Simulation summary

Crystal  Case  Method  Remark  Thermodynamic threshold (T = 0 K) [eV]
the gas-phase dissociative ionization e⁻ + InMe2(NEt2) → InMe2 + NEt2⁺ (rearranged) + 2 e⁻  -  ωB97M-V//ωB97X-D3(BJ)  not checked against measurements  7.75
the gas-phase dissociative electron attachment e⁻ + RuF3(NH2) → RuF3⁻ + NH2  -  B2GP-PLYP-D3(BJ)//ωB97X-D3(BJ)  not checked against measurements; a ground state's spin is unsure  -0.62
gas-phase DEA reaction WO2Br2 + e⁻ → WOBr2⁻ + O  -  PBE0-D3(BJ)//ωB97X-D3(BJ)  not checked against measurements  4.99
the gas-phase dissociative ionization e⁻ + Sc(SiH3)Cl2 → ScCl2 + SiH3⁺ + 2 e⁻  -  CCSD(T)//ωB97X-D3(BJ)  not checked against measurements  10.78
process CHF2CH2(g) + e⁻ → C2H3F(g) + F⁺(g) + 2e⁻  parent molecule: 2,2-difluoroethyl radical  r2SCAN-D4//ωB97X-D3(BJ)  not checked against measurements  20.03
gas-phase DEA reaction CFBr2I + e⁻ → CBr2I⁻ + F  -  B2GP-PLYP-D3(BJ)//ωB97X-D3(BJ)  not checked against measurements  1.96
gas-phase DEA reaction SOBr2 + e⁻ → SBr2⁻ + O  -  ωB97M-V//ωB97X-D3(BJ)  not checked against measurements  2.00
gas-phase dissociative electron attachment e⁻ + SiH3(StBu) → SiH2(StBu)⁻ + H  -  r2SCAN-D4//ωB97X-D3(BJ)  not checked against measurements  2.00
OsOF2 + F⁻ channel of DEA to gaseous OsOF3  -  B2GP-PLYP-D3(BJ)//ωB97X-D3(BJ)  not checked against measurements  0.15
dissociative ionization of gaseous La(SH)3 by electron impact to give La(SH)2 + SH⁺ + 2 e⁻  -  ωB97M-V//ωB97X-D3(BJ)  not checked against measurements  14.54
gas-phase dissociative electron attachment e⁻ + ZnMe(dmp) → Zn(dmp)⁻ (rearranged) + CH3  dmp: 3-dimethylaminopropyl  PBE0-D3(BJ)//ωB97X-D3(BJ)  not checked against measurements  2.60
the gas-phase dissociative ionization e⁻ + AlMe(SMe) → AlMe⁺ + SMe + 2 e⁻  -  B2GP-PLYP-D3(BJ)//ωB97X-D3(BJ)  not checked against measurements  10.02
gas-phase dissociative ionization e⁻ + Mo(CO)5(CNMe) → Mo(CO)5⁺ + CNMe + 2 e⁻  CNMe: methyl isocyanide  r2SCAN-D4//ωB97X-D3(BJ)  not checked against measurements  10.41
gas-phase dissociative electron attachment e⁻ + InH2(tBu) → InH(tBu) + H⁻  -  r2SCAN-D4//ωB97X-D3(BJ)  not checked against measurements  2.12
process SiHCl2I(g) + e⁻ → SiHClI(g) + Cl⁺(g) + 2e⁻  -  ωB97M-V//ωB97X-D3(BJ)  not checked against measurements  17.64
gas-phase dissociative electron attachment e⁻ + PH(iPr) → P(iPr) + H⁻  -  CCSD(T)//ωB97X-D3(BJ)  not checked against measurements  2.48
gas-phase dissociative electron attachment e⁻ + SiH(NHtBu)2 → SiH(NHtBu)⁻ + NHtBu  -  PBE0-D3(BJ)//ωB97X-D3(BJ)  not checked against measurements  2.42
gas-phase ion-pair formation e⁻ + SnH3(OMe) → SnH2(OMe)⁺ + H⁻ + e⁻  -  B2GP-PLYP-D3(BJ)//ωB97X-D3(BJ)  not checked against measurements  9.80
gas-phase dissociative ionization e⁻ + WCp2H2 → WCpH2⁺ + Cp + 2 e⁻  -  B2GP-PLYP-D3(BJ)//ωB97X-D3(BJ)  not checked against measurements  12.61
dissociative electron ionisation of isolated Zr(SiCl3)Cl3 to Zr(SiCl3)Cl2⁺ + Cl + 2e⁻ (cation rearranged)  -  B2GP-PLYP-D3(BJ)//ωB97X-D3(BJ)  not checked against measurements  11.37
the gas-phase dissociative ionization e⁻ + SiF2I → SiF2 + I⁺ + 2 e⁻  -  CCSD(T)//ωB97X-D3(BJ)  not checked against measurements  11.32
gas-phase dissociative electron attachment e⁻ + SiH2(NHtBu) → SiH(NHtBu) + H⁻  -  ωB97M-V//ωB97X-D3(BJ)  not checked against measurements  1.26
dissociative ionization of gaseous MoCl2(CO)3 by electron impact to give MoCl2(CO)2 + CO⁺ + 2 e⁻  -  ωB97M-V//ωB97X-D3(BJ)  not checked against measurements; a ground state's spin is unsure  14.98
gas-phase DEA reaction e⁻ + CrO → Cr + O⁻  -  ωB97M-V//ωB97X-D3(BJ)  not checked against measurements; unsure, as CCSD(T) disagrees  2.74